DFT results

Compound; Space group; Method; Result
Y6C2NS3; C2/m; r2SCAN meta-GGA; resistivity–mean free path product along the worst axis 39.1 ×10⁻¹⁶ Ω m²
BaCa2P2; P-3m1; r2SCAN+rVV10; bulk modulus K 44 GPa
orthorhombic BaLa2S4; Pnma; r2SCAN+rVV10; "first-order pressure coefficient of the electronic gap -39.7 meV/GPa; calculated band-gap deformation potential dE_g/d ln V 2.13 eV; calculated a_V (lowest direct gap) 2.13 eV; inverse volume compressibility 53.6 GPa"
Na2Ce2TiSiO6(CO3)2; P-1; r2SCAN+U; heat of formation -2.85 eV/atom